Simulation summary

BN in F4̄3m, No. 216, hafnium hopping between interstitial positions, zinc-blende, charge state +2
functional: r2SCAN meta-GGA
energy barrier for three-dimensional migration: 3.82 eV

Ge₂Hf in Cmcm, No. 63, (001) facet, terminated by half a layer of Ge2Hf over Ge2Hf
functional: r2SCAN meta-GGA
surface energy: 1.18 J/m²

AgAsO₅Ti in C2/c, No. 15, (100) facet, terminated by O over O and AgTiOAs, from the bulk band edges
functional: r2SCAN meta-GGA
electron affinity χ: 4.73 eV

molybdenite (MoS₂) in P6₃/mmc, No. 194, vacancy–carbon defect pair (Vac_S–C_S)
functional: HSE06 hybrid DFT
E_bind for Fermi level at the valence band maximum (energy released on pairing): 1.36 eV
E_bind for Fermi level in the middle of the gap (energy released on pairing): 1.27 eV
E_bind for Fermi level at the conduction band minimum (energy released on pairing): 0.60 eV
E_bind for neutral defects (energy released on pairing): 1.36 eV